DFT results

With LAK ΔSCF on r2SCAN geometries, we obtain for a Hf atom (bonded to 5 O at 2.03 to 2.27 Å and 1 N at 2.05 Å; bonded to the added N; 3.0 Å into the monoclinic HfO2(010) from the electrode's outer plane) at N on O's site (1.5 Å into the monoclinic HfO2(010) from the electrode's outer plane) in a stack of monoclinic HfO₂(010) sandwiched between TiN(001) electrodes with an excess of 7.5 O atoms/nm² (remark: atoms' shifts narrowly missed their lab check; one small model of the interface; includes a wider rearrangement of the stack; the oxide's binding energies are probably too high) an offset of the solid's Fermi-referenced Hf 4f binding energy from the vacuum-referenced Hf 4f ionization energy of gaseous HfF₄ of -8.97 eV.
Calculations on the mean line of the regular Hf atoms inside the amorphous HfO2 in a stack of HfO₂/SiO₂ on strained Si₀.₅Ge₀.₅(001) lattice-matched in plane to Si with PBEsol ΔSCF on HSE06 geometries (remark: one small model of the interface; the alloy is an ordered stand-in) yield a Hf 4f BE shift with respect to HfF₄ vapour (energy zero: Si₀.₅Ge₀.₅ valence band maximum for the solid, vacuum level for the vapour) of -7.47 eV.
With PBEsol ΔSCF on r2SCAN geometries, we obtain for a Hf atom (bonded to 5 O at 2.01 to 2.20 Å and 1 Ti at 3.43 Å; 2.5 Å from the defect's centre; 2.8 Å into the orthorhombic Hf0.5Zr0.5O2 from the electrode's outer plane that the polarization points away from) at an O vacancy (1.4 Å outside the electrode's outer plane that the polarization points away from) in a stack of orthorhombic Hf0.5Zr0.5O2 between TiN(111) electrodes (remark: atoms' shifts narrowly missed their lab check; one small model of the interface; the stack's own moments are left out; a final state screened by an electron from the metal, up to 1 eV under the poorly screened one; the oxide's binding energies are probably too high) an offset of the solid's Fermi-referenced Hf 4f binding energy from the vacuum-referenced Hf 4f ionization energy of gaseous HfF₄ of -8.86 eV.
Calculations on a Hf atom (bonded to 5 O at 2.07 to 2.72 Å and 1 C at 2.20 Å; bonded to the added C; 2.7 Å into the monoclinic HfO2(001) from the electrode's outer plane) at C on O's site (1.5 Å outside the electrode's outer plane) in a stack of monoclinic HfO₂(001) film with Ti₃AlC(001) top and bottom electrodes with LAK ΔSCF on r2SCAN geometries (remark: atoms' shifts narrowly missed their lab check; one small model of the interface; atoms move off their sites; the stack's own moments are left out; a final state screened by an electron from the metal, up to 1 eV under the poorly screened one; the oxide's binding energies are probably too high) yield an offset of the solid's Fermi-referenced Hf 4f binding energy from the vacuum-referenced Hf 4f ionization energy of gaseous HfF₄ of -9.00 eV.